Calculated properties

crystal, system, method, remark, result
quartz-type GeO2, "F_O-F_O complex, charge -1, spin 1/2, about C1 symmetry, nucleus: F with 1 Ge at 1.73 Å, part of the defect, 2.58 Å from the atom with the most spin", HSE06, this charge is never the stable one; in a test radical the isotropic part was over 25% off the all-electron value, Fermi contact hyperfine constant for ¹⁹F 351 MHz; ¹⁹F dipolar hyperfine coupling T (A∥ = A_iso + 2T) 30.4 MHz
vacant O site near the boundary between non-crystalline HfO2 and non-crystalline SiO2, "z = 1.5 Å into amorphous SiO2, with z = 0 at interface 1", r2SCAN, one site in one model; shallow levels aren't counted, stable charge state at the VBM of amorphous HfO2 2 e; stable charge state at the CBM of amorphous HfO2 0.00 e
alpha-quartz SiO2, "O_i-S_O complex, charge -1, spin 1/2, about C1 symmetry, nucleus: O with 2 Si at 1.61 to 1.62 Å, 2.8 Å from the atom with the most spin", HSE06, this charge is never the stable one, ¹⁷O principal hyperfine coupling constant (smallest in magnitude) -3.29 MHz; ¹⁷O A-tensor eigenvalue of intermediate magnitude -3.38 MHz; ¹⁷O HFC principal value A_ii (greatest in magnitude) -10.9 MHz; core contribution to the ¹⁷O Fermi contact term 1.71 MHz
otherwise passivated Si(001)-(2×1):Cl surface, "reaction F* + H* → HF(g) (recombinative desorption) at the two atoms of one dimer (Si-F and Si-H), simulation box cross-sectional area: 2.36 nm2", RPBE//r²SCAN+rVV10, not checked against measurements, ΔE_rxn (to separated products) 2.66 eV; ΔE to the adsorbed products (before desorption) 2.50 eV; gaseous product desorption energy 0.17 eV
4H-SiC, "point defect Ca_Si, 4H polytype, charge +1, spin 3/2, on the quasi-cubic site of Si, about Cs symmetry, nucleus: C with 4 Si at 1.88 to 1.89 Å, 2.86 Å from the atom with the most spin, mean of 2 alike", r²SCAN on HSE06 geometries, a state with opposed spins is lower; the ground state is unsure, local spin population from Voronoi analysis 0.056 electrons
encounter complex in the gas-phase protolytic reaction of Rh(CH3O)Cl2 with CH3OH yielding Rh(CH3O)2Cl and HCl, spin singlet, ωB97X-D3(BJ), -, entropy change from the isolated reactants at 298 K and 1 bar -166.9 J/(mol K); q_Hirshfeld (first reactant fragment) -0.17 e
amorphous indium gallium zinc oxide with an atomic ratio of In:Ga:Zn = 2:1:3, "O atom (neighbours In at 2.06 Å (which has 6 O), In at 2.09 Å (6 O), In at 2.16 Å (6 O); 3.84 Å from the defect) at an O vacancy holding one H (charge -1; as H on metal; the missing O was bonded to 1 In and 3 Zn; nearest metals In at 1.6 Å, Zn at 2.0 Å, Zn at 2.0 Å, Zn at 2.2 Å and Zn at 3.1 Å)", HSE06 ΔSCF on r²SCAN geometries, "not checked against measurements; a learned potential made the glass; it may ionize in a larger cell; metals trap two of the electrons, and in HSE06 such forms are almost never as stable as charge +1; without the cell's charged background, about 0.2 eV higher per unit of positive charge", ΔE_B(O 1s) with respect to the pristine-film O average -0.97 eV
isolated Mg atom on substrate-free 1T-HfSe2 single layer with a cross-layer Se vacancy pair on nearest-neighbour top and bottom sites, -, r²SCAN+rVV10, not checked against measurements; the empty opening is metastable, penetration barrier through the sheet from the landing site 1.22 eV
P on S's site in free-standing monolayer MoS2 (2H) under 2% biaxial compression, -, r²SCAN+rVV10, "a lower bound, as the guest's own compounds aren't counted; not checked against measurements", "formation energy in the neutral charge state in the Mo-rich limit, with P referenced to black P 0.84 eV; formation energy in the neutral charge state in the S-rich limit, with P referenced to black P 2.20 eV"
monoclinic ZrO2, "C_O-C_O complex, charge +1, spin 1/2, on the O site with 3 Zr at a mean 2.09 Å and the O site with 3 Zr at a mean 2.09 Å, about C1 symmetry, nucleus: Zr with 6 O at 2.06 to 2.22 Å and 1 C at 2.38 Å, 2.38 Å from the atom with the most spin", HSE06, not checked against measurements, ⁹¹Zr nuclear quadrupole coupling constant (NQCC) -48.5 MHz; quadrupolar asymmetry parameter η_Q 0.39
the aqueous cleavage of the Si-Si bond of SiH(NH2)2-SiH3 (a cluster model of silicon-rich nitride) by HF, "3 further explicit waters, etchant at 1 mol/L, associative path", r²SCAN-D4/SMD//B3LYP-D4, "this method missed its lab check; in ωB97M-V/SMD it lies below a neighboring minimum, so is no barrier from that side", free energy of the second transition state (2 hydrogen transfers) with respect to the isolated reactants at 25 °C -6.6 kJ mol⁻¹
an antiparallel bilayer of CdI2-type ZnBr2 on SnS2 in AbC AcB stacking, "sites lettered from the bottom, anions in capitals, strained to a common lattice", LDA, not checked against measurements, VB edge position relative to E_vac on the upper side -6.741 eV; CBM vs. vacuum (top surface) -5.243 eV